Computed values

Al3PtTiTa (space group P-3m1, trigonal), P-3m1 order with 62% unlike pairs / HSE06 (remark: doubtful: it includes the strain energy of another functional's geometry) / E_f -0.7 eV/atom
LiYO2 (space group P63/mmc, hexagonal) / RPA@r²SCAN / E_f -3.1 eV/atom
ordered LaZnSi0.5Ge0.5 (space group P-6m2, hexagonal) / GGA-PBEsol / E_f -0.7 eV/atom
Co7PdGe4 (space group P-3m1, trigonal) / optPBE-vdW (remark: doubtful: it includes the strain energy of another functional's geometry) / E_f -0.1 eV/atom
RuPbBaGe2 (space group I4mm, tetragonal) / HSE06 / E_f -0.3 eV/atom
Bi2Pb5O2 (space group P4/mmm, tetragonal) / LDA (remark: doubtful: it includes the strain energy of another functional's geometry) / E_f -0.4 eV/atom
C10H8Br2Cl2As2Pt (space group P-1, triclinic) / rev-vdW-DF2 (remark: doubtful: it includes the strain energy of another functional's geometry) / E_f 0.0 eV/atom
Zr2PtS6 (space group P-3m1) / MACE-MPA-0 (machine-learned potential) (remark: doubtful: it includes the strain energy of another functional's geometry) / E_f -1.1 eV/atom
Be3Cd2Se5 (space group I-4m2, tetragonal) / GGA-PBEsol / E_f -0.6 eV/atom
Ag2HgPbS2Te2 (space group C2) / PET-MAD-S 1.6 (machine-learned potential) / E_f -0.2 eV/atom
CuCoSb (space group F-43m, cubic) / GGA-PBEsol / E_f 0.3 eV/atom
Bi3Mg4Cs (space group P4/mmm, tetragonal) / HSE06 (remark: doubtful: it includes the strain energy of another functional's geometry) / E_f -0.5 eV/atom
Ga2Co4MnV (space group R3m, rhombohedral), R3m order with 75% unlike pairs / r²SCAN (remark: doubtful) / E_f -0.3 eV/atom
In3TiC3 (space group P63/mmc, hexagonal) / HSE06 (remark: doubtful: a missing or small moment may come from starting with too little spin, or none) / E_f 0.8 eV/atom
ZrNi7 (space group P-6m2) / r²SCAN / E_f -0.1 eV/atom
SnSiC3 (space group R3m, rhombohedral) / r²SCAN+rVV10 / E_f 0.9 eV/atom